DFT results

RPBE-D3//r2SCAN+rVV10 run on H2S adsorbed on the hydroxylated (0001) surface of α-Al2O3, with 15.3 bridging OH groups per nm², molecular adsorption, coverage 0.73 nm⁻² (remark: not checked against measurements) finished: electronic adsorption energy ΔE_ads, exothermic negative = -0.47 eV
r2SCAN+rVV10//rev-vdW-DF2 run on tmeda adsorbed on Co(0001), tmeda: tetramethylethylenediamine (remark: the same calculation in rev-vdW-DF2 missed its lab check) finished: adsorbate binding energy (negative = attractive) = -1.78 eV, formation energy referenced to gas-phase CH4, NH3 and H2 = 4.70 eV